Computed values

Formula & Space group & Case & Theory & Remark & Result \\
\hline
ScAl7N8 & Cm & interstitial Na, an ordered alloy & DD-RSH-CAM & a lower state may be missing; the carriers may be the host's own; a further charge may be stable; this method missed its lab check & highest stable charge state 1 e; q$_{min}$ (lowest stable charge state) 0.00 e \\
the reaction CCC* → C2* + C* on Si-terminated C54-TiSi2(111) & - & - & rev-vdW-DF2 & not checked against measurements; the surface itself rearranges & ΔE of reaction with adsorbates at infinite separation 0.14 eV \\
CH$_2$C* → CHC* + H* on the Mo/N-terminated β-Mo$_2$N(001) surface & - & - & optB88-vdW//rev-vdW-DF2 & not checked against measurements & ΔE of reaction with adsorbates at infinite separation 0.46 eV \\
clean InP(001)-2×4 with mixed dimers & - & neutral S atom on P's site, 2.77 nm² cell & r2SCAN+rVV10 & this method missed its lab check; includes a rearrangement of the surface & segregation energy from the seventh atomic layer to the fifth atomic layer (negative if favourable) -0.17 eV \\